crystal  symmetry  system  method  remark  result
H2 adsorbed on Al-terminated Al3Ti(110) precovered with 11.4 Cl per nm²  -  1.4 nm² cell  optB88-vdW//rev-vdW-DF2  the same calculation in rev-vdW-DF2 missed its lab check on clean surfaces; the surface itself rearranges; an adsorbed state may be short-lived; the layer has a lower arrangement that the search missed; may include a further rebuilding of the surface  adsorption energy (negative values indicate binding) -0.10 eV; adsorption energy penalty vs. the clean surface (positive = weaker binding) -0.03 eV
amorphous mixed oxide of indium, gallium and zinc in the atomic proportions 1:2:1  -  O atom (bonded to 3 Ga; 3.35 Å from the defect) at interstitial H (charge -1; as a hydroxyl; nearest metals Zn at 2.3 Å, Zn at 2.4 Å, Ga at 2.6 Å, Zn at 2.8 Å and Ga at 3.1 Å)  HSE06 on r2SCAN geometries  such values missed their lab check; a learned potential made the glass; metals trap two of the electrons, and in HSE06 such forms are almost never as stable as charge +1  nuclear quadrupole coupling constant C_Q of ¹⁷O 6.01 MHz
the gas-phase dissociative ionization e⁻ + Zr(OMe)4(PH3) → Zr(OMe)4⁺ + PH3 + 2 e⁻  -  -  r2SCAN-D4//ωB97X-D3(BJ)  not checked against measurements  thermochemical threshold at 0 K 8.77 eV
interstitial H near the interface of HfSiO4 on Si(001)  -  0.2 Å into the amorphous HfSiO4 from interface 2, the lower (001) face of Si against HfSiO4, bonded to 2 Si at charge +1, bonded to 1 Si at charge -1  HISS  one site in one model; the same calculation in HSE06 missed its lab check  (+1/0) charge transition level above the Si VBM 0.60 eV; (0/-1) charge transition level above the Si VBM 1.06 eV
one H₂S molecule + free-standing holey graphene (ten-atom vacancy of two fused rings, 8 rim atoms each decorated with a single H)  -  -  RPBE-D3(0) on r2SCAN+rVV10 geometries  r2SCAN+rVV10 missed its lab check on the few such cases measured; a lower path may be missing; partly strain, at r2SCAN+rVV10's lattice constant  energy at the top of the permeation barrier, measured from the gas-phase level 0.00 eV; translocation barrier measured from the physisorption minimum 0.31 eV
Langmuir–Hinshelwood step NH₃* + F* → NH₂* + HF* on the (211) surface of Ir precovered with 12.8 F per nm²  -  in-plane cell area 1.09 nm²  rev-vdW-DF2  this method missed its lab check on clean surfaces' barriers; the layer rearranges into a higher form than its reference, and a lower one may exist; an adsorbed state may be short-lived  activation energy of the reverse reaction from the separately adsorbed products 0.74 eV
(100) facet of HfF₄  -  ligand transfer F* + SiCl4 → Cl* + SiFCl3, which hands Cl to a top Hf atom (originally bonded to 6 F; already with 2 Cl in place of as many F), surface area of 1.52 nm² per cell  RPBE//r2SCAN+rVV10  not checked against measurements  adsorption energy before reaction (negative if bound) 0.28 eV
vanadium nitride (VN)  #187  Ir impurity, Δμ_i ≤ 0 and vacancy E_f ≥ 0 as the only bounds on the rich limits, no limits from other compounds  optB86b-vdW on r2SCAN geometries  the same calculation in r2SCAN missed its lab check  activation energy for V-vacancy-mediated diffusion at equilibrium under V-rich conditions, referenced to the most stable site 6.97 eV; equilibrium E_a for V-vacancy-assisted diffusion from the ground-state site, N-rich 4.23 eV
gaseous ZrCp(NMe2)2  -  name: (cyclopentadienyl)bis(dimethylamido)zirconium  G0W0@ωB97X-D3(BJ)//ωB97X-D3(BJ)  not checked against measurements  BE of occupied level 7 (levels counted from the highest, degeneracies grouped) 10.9 eV; BE of occupied level 8 (levels counted from the highest, degeneracies grouped) 12.6 eV; BE of occupied level 9 (levels counted from the highest, degeneracies grouped) 13.0 eV; BE of occupied level 10 (levels counted from the highest, degeneracies grouped) 13.3 eV; BE of occupied level 11 (levels counted from the highest, degeneracies grouped) 13.5 eV; BE of occupied level 12 (levels counted from the highest, degeneracies grouped) 14.7 eV
formation of SiI₃* and an adsorbed bromine atom from SiBrI₃* on silicon-terminated C49-type TiSi₂(021) (Miller indices for a < c < b)  -  -  r2SCAN+rVV10//rev-vdW-DF2  the same calculation in rev-vdW-DF2 missed its lab check; a lower path, on which other bonds change too, may exist; further bonds break past the saddle  E_a from the adsorbed reactant 0.55 eV; transition-state energy relative to the gas-phase reactant -0.04 eV
gas-phase ligand metathesis Hf(N(CH₃)₂)4 + SiH(CH₃)₃ → HfH(N(CH₃)₂)3 + Si(CH₃)₃(N(CH₃)₂)  -  -  PW6B95-D3(BJ)//ωB97X-D3(BJ)  not checked against measurements; the saddle lies below the separated products  enthalpic barrier at 298 K from infinitely separated reactants along the singlet reaction path 29.7 kJ mol⁻¹
amorphous In-Ga mixed oxide with a molar In-to-Ga ratio of 1:5  -  O atom (bonded to 3 Ga; 2.55 Å from the defect) at an O vacancy holding one H (charge -1; as H on metal; the missing O was bonded to 3 Ga; nearest metals Ga at 1.7 Å, Ga at 1.8 Å, Ga at 2.2 Å, In at 3.2 Å and Ga at 3.4 Å)  LAK on r2SCAN geometries  such values missed their lab check; a learned potential made the glass; metals trap two of the electrons, and in HSE06 such forms are almost never as stable as charge +1  nuclear quadrupole coupling constant C_Q of ¹⁷O 6.31 MHz
reaction Ru(EtCp)(dmpd)* → Ru(CH3C(CH)CHC(CH2)CH3)(EtCp)* + H* on Ru(10-15) precovered with 5.9 CO per nm²  -  1.69 nm² cell, dmpd: 2,4-dimethylpentadienyl  harmonic transition-state theory on RPBE//rev-vdW-DF2  the barrier may be too high, as the path starts above the reactants' lowest state; any barrier to entering the layer is left out; may be too fast, as any rise to the separated fragments isn't counted  log10(reaction probability per collision from the gas) at 300 °C, site blocking by the layer ignored -13.3
GaN(0001), with three F for every four top Ga atoms  -  etch step *GaF + *N + HF(g) + HF(g) → *GaF-F + *N-H + HF(g), where F is shared with Ga (HF splitting its H-F bond over GaF and N, with a second HF as the proton's relay), at a site where one N atom starts bonded to Ga at 1.95, Ga at 1.97, Ga at 1.98, Ga at 1.99 Å, 1.05 nm² cell  r2SCAN+rVV10  other bonds change too; the polar slab has an unscreened field  new Ga–F bond length in the product 2.01 angstrom; new N–H bond length in the product 1.01 angstrom
OH-terminated α-cristobalite SiO₂(101) with 4.9 OH nm⁻² as single silanols  -  reaction O-Ta(NMe2)4* + OH → O-Ta(NMe2)3(NMeCH2)* + H2O (hydrogen abstraction by a radical; following O-H* + Ta(NMe2)5 → O-Ta(NMe2)4* + HNMe2; the grafted Ta is bonded to one O of the surface), in-plane supercell area of 1.63 nm²  rev-vdW-DF2//r2SCAN+rVV10  not checked against measurements; no saddle was found  overall energy barrier including desorption (largest rise from any state to a subsequent one) 0.23 eV
a-SiO₂ on a-InGaZnO₄  -  Zn atom (bonded to 4 O at 1.92 to 2.19 Å; 3.3 Å from the defect's centre; 6.2 Å into the amorphous InGaZnO4 from the interface) at an O vacancy with added 2 H (charge +4; 6.0 Å into the amorphous InGaZnO4 from the interface) in a stack  r2SCAN ΔSCF on HSE06 geometries  atoms' shifts narrowly missed their lab check; one small model of the interface; includes a wider rearrangement of the stack; an unsure alignment; the passivant doesn't stay bonded at the defect  defect-induced shift in the Zn 2p binding energy of the same atom 1.09 eV
Ti substituting for Si at the coincidence interface of Si-terminated CoSi2(111) with Ti(0001)  -  ground-state site, 1 solute atom / 0.86 nm², 7:12 surface-cell match, in-plane rotation 10.9°, strain in Ti -2.2% and -2.2%  r²SCAN  an idealized interface, with no sites tried inside the Ti; the partner has distorted; the host has moments that may be an artifact; the interface was relaxed in a higher electronic state  shortest Ti-Co distance from the solute 2.35 angstrom; shortest Ti-Si distance from the solute 2.58 angstrom; Bader charge of the titanium solute 1.43 e; atomic volume of the Ti solute (Voronoi) 13.9 Å^3
gas-phase electron-impact dissociative ionization of MoCl₅·THF to MoCl₅⁺ + neutral THF, with 2 electrons outgoing  -  thf: tetrahydrofuran  PBE0-D3(BJ)//ωB97X-D3(BJ)  not checked against measurements  thermochemical threshold at 0 K 10.01 eV
CH3C(CH2)CH3 adsorbed on Al-terminated NiAl(100)  -  -  detailed balance with unit sticking on optB88-vdW//rev-vdW-DF2  the same calculation in rev-vdW-DF2 missed its lab check on binding energies  log10 of the rate constant for desorption in s⁻¹ at 200 °C -0.1; log10 of the rate constant for desorption in s⁻¹ at 300 °C 2.9; log10 of the rate constant for desorption in s⁻¹ at 400 °C 5.0
beta-Ga₂O₃  -  iron-on-gallium substitution (FeGa), charge -1, spin 2, on the Ga site with 6 O at a mean 2.00 Å, about Cs symmetry, nucleus: Fe with 6 O at 2.01 to 2.22 Å, part of the defect and with the most spin  PBEsol on HSE06 geometries  -  spin density integrated over the atom's Voronoi cell 3.698 electrons
Cl–Si(100)(2×1) with one Si–Cl bond per dimer atom  -  band of the Si-Cl stretch of Cl bonded to Si (the higher in wavenumber of 2 such; one mode per cell), in-plane cell area of 1.2 nm²  r2SCAN+rVV10  not checked against measurements  integrated IR absorption intensity per cell, polarised along the surface normal 100 km/mol
CH₃O adsorbed on the Mo(110) surface with 2.3 preadsorbed acetylacetonate ligands per nm²  -  1.75 nm² cell, acac: acetylacetonate  r2SCAN+rVV10//rev-vdW-DF2  the same calculation in rev-vdW-DF2 missed its lab check on clean surfaces; the layer has a lower arrangement that the search missed  E_form (ref. CH₄(g), H₂O(g), H₂(g)) -0.47 eV
amorphous InGaZnO4 with 6.9 OH per nm²  -  surface O atom (bonded to Zn and 2 Ga, and to Zr of the adsorbate; 0.5 Å below the adsorbate-free surface's top heavy atom) beside the adsorbed product of the step O-H* + O-Zr(C5H5)(NMe2)2* → (O)2Zr(C5H5)(NMe2)* + HNMe2 (earlier: ZrCp(NMe2)3 binds at O-H and loses NMe2 as HNMe2), coverage 0.86 per nm²  HSE06 ΔSCF on r2SCAN+rVV10 geometries  its lab check passed, but had no case like this; one small patch, and a learned potential made the glass; the surface is metastable, as it has a lower form; the product may have lower forms  O 1s core ionization energy (relative to the vacuum level of the surface with no adsorbate, calibrated using one experimental peak) 535.60 eV; O 1s binding energy shift relative to the substrate peak 1.06 eV
luzonite Ga3AlAs4  P-43m  Mn on Al's site, an ordered alloy, in the growth that favours it most, with chemical potentials relative to the elements of -1.03 eV for Mn and -1.25 eV for Al  r2SCAN with HSE06 band edges  the defect may not keep this charge in a larger cell; not checked against measurements  energy of formation for net charge +2 with the electron chemical potential at the VBM 1.93 eV; energy of formation for net charge -2 with the electron chemical potential at the VBM 3.99 eV
Si₂N₂O  #36  nickel interstitial (Niᵢ), most stable configuration on the diffusion path  r²SCAN  a rival form or path lies close; the supercell may bias an open shell's anisotropy; not checked against measurements  lowest principal value of the elastic dipole tensor for q = +1, E_F = E_VBM (positive = expansive) -5.6 eV; middle principal elastic dipole moment at charge +1, Fermi level at VBM (sign convention: positive expands the crystal) -4.2 eV; highest principal component of the elastic dipole tensor, P_max (charge state +1, Fermi level at the valence band maximum, positive for expansion of the host) -1.1 eV
amorphous mixed oxide of indium, gallium and zinc in the atomic proportions 1:1:2  -  O atom (neighbours Ga at 1.84 Å (which has 4 O), Ga at 1.85 Å (4 O), Zn at 2.01 Å (4 O)), no defects, quench #7, broadening = 1 eV, energy calibrated to expt. ZnO peak  r2SCAN with a full core hole  not checked against measurements; a learned potential made the glass  O K-edge XAS peak cross-section (1st of 4 peaks) 1.14 Mb; maximum cross-section σ_max of O K-edge absorption peak 2 of 4 1.03 Mb; O K-edge XANES peak cross-section (peak 3 of 4) 0.41 Mb; σ_peak (O K-edge, peak 4 of 4) 0.42 Mb
amorphous mixed oxide of indium, gallium and zinc in the atomic proportions 3:1:1  -  Ga atom (bonded to 4 O; 3.98 Å from the defect) at an O vacancy (charge +2; the missing O was bonded to 4 In; nearest metals In at 2.2 Å, In at 2.6 Å, In at 2.7 Å, In at 3.1 Å and In at 3.6 Å)  LAK on r2SCAN geometries  such values missed their lab check; a learned potential made the glass  ⁷¹Ga C_Q -23.1 MHz
wurtzite AlN  P63mc  Zn on Al's site next to Zr on Al's site, charge -1, spin 1/2, about Cs symmetry, nucleus: Zr with 5 N at 1.99 to 2.70 Å, part of the defect and with the most spin  HSE06  hardly checked against measurements for such a metal; much of the isotropic part may be the PAW potential's error; the isotropic part is numerically unsure by about 3 MHz; the orbital term is left out, and may be large; the isotropic part lacks core polarization  A(⁹¹Zr) principal value (smallest in magnitude) 79.4 MHz; intermediate-magnitude principal value of the ⁹¹Zr hyperfine tensor 80.4 MHz; ⁹¹Zr hyperfine interaction tensor eigenvalue of greatest magnitude 138 MHz
bare β-Si3N4(0001)  -  Pt atom (bonded to 5 C, and to N of the surface) of intact adsorbed Pt(MeCp)Me3, coverage 0.67 per nm²  PBEsol ΔSCF on r2SCAN+rVV10 geometries  its lab check passed, but had no case like this; the surface is metastable, as it has a lower form; partly dissociated, with a bond stretched by over 18%; its calibration, in a metal, may not carry over; at best metastable, as a reacted form is lower; less sure for a transition metal in a compound  Pt 4f7/2 core ionization energy (relative to the vacuum level of the surface with no adsorbate, calibrated using one experimental peak) 79.25 eV
w-AlN:Fe with Fe at 25% of cation sites  -  fully relaxed, single Al₃₆Fe₁₂N₄₈ SQS  r²SCAN  the same calculation in r2SCAN+rVV10 missed its lab check; an electronic state is unsure  ion-clamped dielectric constant perpendicular to c 5.25; ε_zz^∞ (z ∥ c) 5.58
rutile GeO₂  #136  chromium-on-germanium substitution (CrGe), charge +1, spin 1/2, about D2h symmetry, nucleus: O with 1 Cr at 1.88 Å and 2 Ge at 1.91 Å, 1.88 Å from the atom with the most spin, mean of 2 alike  r2SCAN on HSE06 geometries  -  ¹⁷O NQCC 5.61 MHz; spin density integrated over the atom's Voronoi cell -0.030 electrons
amorphous In-Ga mixed oxide with a molar In-to-Ga ratio of 1:1  -  In atom (bonded to 4 O; 3.32 Å from the defect) at an O vacancy with one H 2.1 Å away (charge -1; as H on metal; the missing O was bonded to 1 In and 2 Ga; the metals nearest to the vacant site are Ga at 1.4 Å, In at 1.7 Å, Ga at 2.5 Å, Ga at 3.4 Å and Ga at 3.4 Å)  r²SCAN  such values missed their lab check, which had only other elements; a learned potential made the glass; the structure isn't a minimum in HSE06; metals trap two of the electrons, and in HSE06 such forms are almost never as stable as charge +1  ¹¹⁵In quadrupole coupling C_Q (eQV_zz/h) -351 MHz; quadrupolar asymmetry 0.45